Simulation summary

crystal & space group & case & theory & d$_{min}$(C–P), q = +1 [Å] & off-center displacement of C (charge state +1) [Å] & d$_{min}$(C–P), q = 0 [Å] & off-center displacement of C (charge state 0) [Å] & d$_{min}$(C–P), q = -1 [Å] & off-center displacement of C (charge state -1) [Å] \\
\hline
ordered In$_{0.25}$Al$_{0.75}$P & P$\bar{4}$3m, no. 215 & carbon on the indium site, an ordered alloy & DD-RSH-CAM & 1.98 & 0.04 & 1.90 & 0.46 & 1.84 & 0.88 \\